formula	symmetry	system	functional	result
AlSiO$_{3}$	P$\bar{3}$1m, trigonal	-	PBEsol	bulk modulus B$_{0}$ 157 GPa
WPt$_{5}$	P$\bar{6}$2m, hexagonal	at 4.5 GPa	r2SCAN	frequency of the lowest Γ-point optical mode (negative values denote imaginary frequencies) 77.27 cm^-1
CsRb$_{2}$TeF	P4/mmm, tetragonal	-	SevenNet-l3i5 (machine-learned potential)	elastic stiffness constant C$_{44}$ 3.24 GPa; Hill-averaged Poisson ratio 0.328; v$_{L}$ (polycrystal) 2.367 km/s; polycrystalline transverse sound velocity 1.198 km/s; Debye temperature derived from elastic moduli 120.1 K
TaMg<sub>4</sub>PN<sub>6</sub>	Cm	-	optPBE-vdW	heat of formation -1.1 eV/atom
Pt8NiAu	P4/m	-	MACE-MPA-0 (machine-learned potential)	polycrystalline transverse sound velocity 1.682 km/s; Debye temperature derived from elastic moduli 227.1 K
BeCdHgSe$_{3}$	P3m1, trigonal	-	PBEsol	heat of formation -0.4 eV/atom
triclinic ordered AgGaSe<sub>0.5</sub>S<sub>0.5</sub>Te	P1, #1	-	PBEsol	bulk modulus B$_{0}$ 56 GPa
In$_{2}$Sc$_{2}$Zr	I4/mmm, tetragonal	-	r2SCAN+SOC	V/N 23 A^3/atom